Simulation summary

With r2SCAN meta-GGA, we obtain for Au8Al2Bi (#12) a nearest neighbours (Au–Al) of 2.62 Å and a nearest neighbours (Au–Bi) of 3.01 Å.